{"compound": "Q³ α-cristobalite SiO2(101) surface (4.9 SiOH nm⁻²)", "system": "band of the O-C stretch of CH3 bonded to O (mixed with the Hf-O stretch of O bonded to C and Hf; the higher in wavenumber of 2 such; one mode per cell) at the reacting site after the step O-Hf(OMe)3* + H2S → O-Hf(OMe)2(SH)* + MeOH (earlier: Hf(OMe)4 monomer binds at O-H and loses OMe as MeOH), cell area 1.6 nm²", "method": "PBEsol", "remark": "such values missed their lab check in r2SCAN+rVV10; the product may have lower forms", "harmonic vibrational frequency [cm^-1]": 1216}
{"compound": "reaction Ru(cod)(CO)3* → Ru(cod)(CO)2* + CO* on Ru(0001) precovered with 1.3 cod per nm²", "system": "1.59 nm² cell, cod: 1,5-cyclooctadiene", "method": "harmonic transition-state theory on r²SCAN+rVV10//rev-vdW-DF2", "remark": "the same calculation in rev-vdW-DF2 missed its lab check on clean surfaces' barriers; an adsorbed state may be short-lived; no saddle, as the path falls straight to the products; may be too fast, as any rise to the separated fragments isn't counted", "log10(k1/s⁻¹), forward step, T = 200 °C": 12.7, "log10(k1/s⁻¹), forward step, T = 300 °C": 12.7, "log10(k1/s⁻¹), forward step, T = 400 °C": 12.8}
{"compound": "hexagonal Pd2Si", "space_group": "#189", "system": "substitutional Ag impurity at the Pd site (AgPd), most favorable crystallographically distinct site, rich conditions limited only by the pure elements or spontaneous vacancies, no other intermetallics or compounds included", "method": "PBEsol on r²SCAN geometries", "remark": "not checked against measurements", "Ag impurity formation energy in the Pd-rich limit, referenced to bulk Ag [eV]": 0.96, "Ag impurity formation energy in the Si-rich limit, referenced to bulk Ag [eV]": -0.19}
{"compound": "InGaZnO4 (R3m) with [W_Zn] = 7.7×10²⁰ cm⁻³ (6.25% of all Zn sites)", "system": "Ga, Zn in separate layers, ordered array of neutral dopants, undoped-host r2SCAN cell, site point group 3m, SOC off", "method": "r2SCAN", "remark": "the same calculation in HSE06 missed its lab check", "calculated doped-minus-undoped band gap difference using the host-like band edges [eV]": 0.033}
{"compound": "Si2Cl6 adsorbed on Cl-precovered (7.9 nm⁻²) Si-terminated TaSi2(10-12)", "system": "surface cell area 1.53 nm²", "method": "rev-vdW-DF2", "remark": "the surface itself rearranges; the layer rearranges into a lower form than its reference; an adsorbed state may be short-lived; may include a further rebuilding of the surface", "net atoms-in-molecules (AIM) charge of the adsorbate [e]": 0.00, "work function shift upon adsorption [eV]": -0.02, "highest-frequency harmonic mode of the adsorbate [cm^-1]": 594}
{"compound": "zinc blende BeO with Mg on 8.33% of the cation sites", "system": "stress-free, one quasi-random Be44Mg4O48 cell", "method": "r²SCAN+rVV10", "effective coordination number around Be": 4.0, "mean bond distance of Be to its bonded neighbours [Å]": 1.652, "effective coordination number around Mg": 4.0, "mean bond distance of Mg to its bonded neighbours [Å]": 1.878, "effective coordination number around O": 3.8, "mean bond distance of O to its bonded neighbours [Å]": 1.659}
{"compound": "4H-SiC(0001), with one H on each top Si atom", "system": "etch step (*C)3Si• + BCl3(g) → (*C)3SiCl + BCl2(g) (the dangling bond taking Cl from BCl3), 0.98 nm² cell", "method": "r²SCAN+rVV10", "remark": "on the hexagonally stacked one of this polytype's two terraces", "Si-Cl distance at the transition state (a bond that the reaction forms) [Å]": 2.31, "scissile Cl–B bond length in the transition structure [Å]": 1.99, "TS imaginary frequency (lower bound) [cm^-1]": 230}
{"compound": "diamond cubic Si", "space_group": "#227", "system": "S–N defect pair (SSi–NSi), charge 0, spin 1/2, about C3v symmetry, nucleus: Si with 1 S at 2.31 Å and 3 Si at 2.33 to 2.35 Å, with the most spin, mean of 3 alike", "method": "r²SCAN on HSE06 geometries", "remark": "the cell is far too small for this state; sensitive to the k-mesh", "net spin within the atom's Voronoi cell [electrons]": 0.063}
{"compound": "polar orthorhombic (Pca21) Hf0.5Zr0.5O2 with Y on 9.38% of the cation sites and V on 9.38% of the cation sites", "system": "stress-free, one quasi-random Hf13Zr13Y3V3O64 cell, uniform polarization reversal through the tetragonal structure", "method": "HSE06 on r²SCAN+rVV10 geometries", "remark": "the polar phase is strongly distorted", "calculated band gap Eg (at the transition state) [eV]": 3.62}
{"compound": "single H2S molecule on a free-standing h-BN monolayer containing a ten-atom hole of two fused rings, with one H on each of its 8 rim atoms", "system": "permeation TS, relaxed defect asymmetric about the sheet plane, one side designated upper", "method": "r²SCAN+rVV10", "height of its centre of mass above the sheet's mid-plane [Å]": 0.05, "lateral COM distance from the defect centre [Å]": 0.27, "acute angle between the line from the molecule's S to the mean of its H and the sheet's normal [degrees]": 35, "q_Bader(molecule) [e]": 0.00, "minimum distance between any H atom of the molecule and any H atom of the sheet [Å]": 1.68, "minimum distance between S of the molecule and H of the sheet [Å]": 2.47}
{"compound": "bare W(110)", "system": "N atom (in C8H24N4Ta; bonded to 2 C and Ta, and to W of the surface; one of 3 alike) of reacted Ta(NMe2)5 (split into C8H24N4Ta (on W) and C2H6N (on W)), coverage 0.88 per nm²", "method": "r²SCAN ΔSCF on r²SCAN+rVV10 geometries", "remark": "not checked against measurements; other products may be lower", "core-level N 1s binding-energy shift (relative to N bonded to 2 C and Ta in gaseous Ta(NMe2)5, a mean over 5 such atoms, after adding the adsorbate-free surface's work function) [eV]": 0.62, "initial-state part of the N 1s shift (relative to N bonded to 2 C and Ta in gaseous Ta(NMe2)5, a mean over 5 such atoms, after adding the adsorbate-free surface's work function) [eV]": 2.68, "final-state (screening) part of the N 1s shift (relative to N bonded to 2 C and Ta in gaseous Ta(NMe2)5, a mean over 5 such atoms, after adding the adsorbate-free surface's work function) [eV]": -2.06}
{"compound": "the aqueous cleavage of the In-As bond of In(OH)2(H2O)-AsH2 (a cluster model of InAs) by water", "system": "4 further explicit waters, in pure water, hydrolysis", "method": "r²SCAN-D4/SMD//B3LYP-D4", "remark": "this method missed its lab check; in ωB97M-V/SMD it lies below a neighboring minimum, so is no barrier from that side; includes the metal's uptake of water; the metal may hold too few waters", "ΔG of TS2 vs. separated reactants (In–As cleavage, 25 °C) [kJ mol⁻¹]": 29.5}
{"compound": "Ga7AlAs8", "space_group": "F-43m", "system": "Ir on Ga's site, an ordered alloy, on the 4a site with 4 As neighbours at a mean 2.46 Å", "method": "r²SCAN with HSE06 band edges", "remark": "a charge may not be stable", "highest thermodynamically stable charge state [e]": 2}
{"compound": "a-InGaZnO4 cooled at a rate of 270 × 10¹² K/s", "system": "19 O atoms (those within 4 Å of the defect) at an O vacancy with one H 4.0 Å away (charge -1; as H on metal; the missing O was bonded to 2 In and 1 Ga; the metals nearest to the vacant site are Zn at 1.7 Å, In at 2.0 Å, In at 2.5 Å, Zn at 3.0 Å and Ga at 3.5 Å)", "method": "r2SCAN", "remark": "not checked against measurements; a learned potential made the glass; it may ionize in a larger cell; metals trap two of the electrons, and in HSE06 such forms are almost never as stable as charge +1; without the cell's charged background, about 0.2 eV higher per unit of positive charge", "site-averaged initial-state O 1s CLBE shift relative to the same sites without the defect [eV]": -0.14}
{"compound": "CH3CH2OH(ad) → CH3CHOH(ad) + H(ad) on Cp/Mo(110) (Cp precoverage 2.3 × 10¹⁴ cm⁻²)", "system": "surface cell area 1.75 nm²", "method": "harmonic transition-state theory on r²SCAN+rVV10//rev-vdW-DF2", "remark": "the same calculation in rev-vdW-DF2 missed its lab check on clean surfaces' barriers", "log10(k1/s⁻¹), forward step, T = 200 °C": 4.8, "log10(k1/s⁻¹), forward step, T = 300 °C": 6.0, "log10(k1/s⁻¹), forward step, T = 400 °C": 7.0, "base-10 logarithm of the per-site reverse rate constant in s⁻¹ at 300 °C and unit coverages": 0.6}
{"compound": "amorphous indium gallium zinc oxide with an atomic ratio of In:Ga:Zn = 2:1:3", "system": "O atom (bonded to 3 Zn; 3.03 Å from the defect) at an O vacancy holding one H (charge -1; as H on metal; the missing O was bonded to 2 In and 2 Zn; nearest metals Zn at 1.5 Å, In at 1.7 Å, Zn at 2.1 Å, In at 2.5 Å and In at 3.5 Å)", "method": "LAK on r²SCAN geometries", "remark": "such values missed their lab check; a learned potential made the glass; it may ionize in a larger cell; metals trap two of the electrons, and in HSE06 such forms are almost never as stable as charge +1", "NQCC C_Q for ¹⁷O [MHz]": 4.27}